* AgCa₂ [Pnma]: PET-OMAD-S (machine-learned potential) elastic Debye temperature 202.3 K
* CCoLa₂Pt [P4/mmm], on the lattice of La2CoAuC: DFT-PBEsol elastic Debye temperature 246.8 K
* MnNb₂Zr [P4/mmm]: vdW-DF2 elastic Debye temperature 288.4 K
* ytterbium(II) bromide [Pnnm]: DFT-PBEsol elastic Debye temperature 151.9 K
* Hf₂InO₇Y [Imma], on the lattice of YInIr2O7: DFT-PBEsol elastic Debye temperature 484.4 K
* K2HgSiSe4 [I-42m]: DFT-PBEsol elastic Debye temperature 169.4 K
* Bi2CN2O2 [P63/mmc]: GAM elastic Debye temperature 239.6 K
* Nb2Pd2GeSi [Pmc21]: DFT-PBEsol elastic Debye temperature 401.1 K
* BePPbSb [Cc]: DFT-PBEsol elastic Debye temperature 248.9 K
* TiCoGa2 [Cmcm], on the lattice of ZrCoGa2: DFT-r2SCAN elastic Debye temperature 362.8 K
* Mo₅V₂ [C2/m]: DFT-HSE06 elastic Debye temperature 474.3 K
* As₂CsMg₄Sb [P4/mmm]: DFT (LDA) elastic Debye temperature 256.2 K
* niobium monoselenide [Cmcm]: DFT-PBEsol elastic Debye temperature 409.5 K
* ordered Al₂CS₀.₅Se₀.₅ [I-4]: SOGGA elastic Debye temperature 582.4 K
* silver gallium sulfide [P-4m2]: DFT-PBEsol elastic Debye temperature 261.5 K; vs observed: AgGaS2 (I-42d): Debye temperature = 255 K (T → 0 K)
* MnPt₆Ru [Fm-3m]: SevenNet-l3i5 (machine-learned potential) elastic Debye temperature 275.6 K
* Heusler AlCo₂Ti [Fm-3m]: DFT-PBEsol elastic Debye temperature 569.4 K
* BaPb₂Te₃ [P-3m1]: DFT-r2SCAN elastic Debye temperature 175.3 K
* Cd2HfZrN4 [P2/m]: DFT-PBEsol elastic Debye temperature 383.9 K
* Al₃As₃Ga₄N₄ [Imm2]: PET-OMat-S (machine-learned potential) elastic Debye temperature 438.9 K
* Al₂SSeTe [Cm], on the lattice of Ga2SSeTe: DFT-r2SCAN elastic Debye temperature 259.5 K
* CuInSbS4 [Imma]: DFT-r2SCAN elastic Debye temperature 303.2 K
* STa₆ [P-1]: DFT-PBEsol elastic Debye temperature 295.1 K
* Hg₂PbS₆Zn₃ [P1]: DFT-r2SCAN elastic Debye temperature 188.2 K